DFT results

formula  theory  d_min(I–Mo), adsorbate I to surface Mo [Å]  internal I-H bond length of the adsorbate [Å]
HI on (110)-oriented tetragonal MoSi2 with a mixed Mo/Si terminating layer  rev-vdW-DF2  2.85  1.66